Calculated properties

- Al₂CTe(112̄0) slab [R3m], 16.3 Å film: GGA-PBEsol work function 4.48 eV
- WTiN [P3m1]: GGA-PBE lowest optical phonon at the zone centre (negative if imaginary) 163.4 cm⁻¹
- Os₂LuSi₂(100) slab [I4/mmm], 8.2 Å film: r2SCAN meta-GGA density of states within about 0.2 eV of the Fermi level 0.799 states/eV per atom
- PdSeS(010) slab [Pca2₁], 17.1 Å film: r2SCAN meta-GGA work function 4.42 eV